Computed values

MgZnSiO4 [Imma, orthorhombic]
functional: HSE06@PBE
theoretical widest band gap in the vicinity of the Fermi level: 4.777 eV
theoretical gap between the highest occupied and lowest unoccupied levels: 4.777 eV